DFT results

The (110) surface of rock-salt CdS in Fm-3m (17.2 Å film) was studied in r²SCAN, where its ionization energy equals 5.14 eV. In experiments on CdS (phase not stated), the ionisation energy is 6.7 eV (single crystal, (110) face, 1x1 surface).
Within LDA, the (110) surface of β-Y2Si2O7 in C2/m (5.4 Å film) is found to have an ionization energy of 6.31 eV.